Computed values

According to mBEEF, Sc₂NiPtCu₂Sn₂ [P-4m2] (remark: doubtful: the cell and its end members may not have kept one structure) has a ΔH_mix relative to ScPtCuSn (F-43m) and ScNiCuSn (F-43m) of 1.608 meV per atom.